* nickel silver antimonide (NiAgSb2) (P-3m1, No. 164): DFT (r2SCAN) permittivity at 633 nm (ε1) -8.9, permittivity at 633 nm (ε2) 24
* Bi2La4SbAs (P2/m, No. 10): r2SCAN+rVV10 permittivity at 633 nm (ε1) 8.3, permittivity at 633 nm (ε2) 8.4
* Ca-Ru-Ga compound Ca2RuGa2 (Immm, No. 71): DFT (r2SCAN) permittivity at 633 nm (ε1) -5.2, permittivity at 633 nm (ε2) 13
* Y6In2CO (Fm-3m): DFT (r2SCAN) permittivity at 633 nm (ε1) 6.8, permittivity at 633 nm (ε2) 25
* barium indium arsenide (BaIn2As2) (P63/mmc, No. 194): r2SCAN+rVV10 permittivity at 633 nm (ε1) 18, permittivity at 633 nm (ε2) 4.5
* yttrium platinum germanide (Y3Pt4Ge4) (Immm, No. 71): DFT (r2SCAN) permittivity at 633 nm (ε1) 13, permittivity at 633 nm (ε2) 20
* hafnium nickel rhodium carbide (Hf2Ni2Rh4C) (I4/mmm, No. 139): DFT (r2SCAN) permittivity at 633 nm (ε1) 14, permittivity at 633 nm (ε2) 32
* zirconium vanadium ruthenium boride (Zr2VRu5B2) (P4/mbm, No. 127): DFT (r2SCAN) permittivity at 633 nm (ε1) 14, permittivity at 633 nm (ε2) 34